{"compound": "FeCH3PO3·H2O", "space_group": "P2_1, no. 4", "method": "r2SCAN+rVV10", "magnetization M [μ_B/atom]": 0.00}
{"compound": "Ba1 Li2 Te2(01-11) slab", "space_group": "P-3m1, no. 164", "method": "DFT (r2SCAN)", "γ_surf [J m⁻²]": 0.25}